## monoclinic Zn₃Hg₂Se₅ (Cm), Cl substituting for Se (Cl_Se) (site 2 of 5), site fraction 1/15
DFT (r2SCAN) results
unit-cell parameter a: 13.87 Å
b-axis lattice constant: 4.119 Å
unit-cell edge length c: 10.28 Å
mean dopant–neighbour distance over the 4 closest atoms: 2.753 Å
volumetric strain based on volume per atom: 1.433 %